Simulation summary

When SnO2 (P42/mnm) is measured, the ionisation energy is 7.9 eV (valence band maximum relative to vacuum). At the LDA level, the (100) surface of rutile SnO2 (space group P42/mnm) (9.5 Å film) shows an ionization potential of 8.37 eV.
At the GGA-PBEsol level, a slab cut parallel to the (101) plane of InRbTe2 (thickness ≈ 8 Å, Cs substituted for the outermost Rb) shows an ionization potential of 4.43 eV.
At the r²SCAN level, the (11-20) facet of Al2V3TiC2 (space group P3m1, no. 156) (film thickness 7.3 Å) (remark: doubtful: it includes the strain energy of another functional's geometry) shows a surface energy of 2.88 J/m2.
In the lab, SiO2 (amorphous) shows an electron affinity of 0.9 eV (300 K, approximate). At the GGA-PBE level, the (0001) facet of quartz (silicon(IV) oxide) (space group P3121, no. 152) (film thickness 5.5 Å) shows an electron affinity of 4.92 eV.
According to revPBE, the (110) facet of LaSO (space group Cmce, no. 64) (film thickness 5.4 Å) has an electron affinity of 1.48 eV.
According to GGA-PBE, InGaAsP (space group Pmc21) has a volume of 25.0 Å³/atom.
At the mBJ level, nitrogen-site sulfur (SN) (site 1 of 2) in β-trisilicon tetranitride (space group P63/m, no. 176) (site fraction 1/24) shows a net spin moment of the cell of 1 μB and a largest spin moment on one atom of 0.027 μB.
According to GGA-PBE, ZnPtY2 (space group P4/mmm, no. 123) has a density of states within about 0.4 eV of the Fermi level of 0.621 states/eV per atom.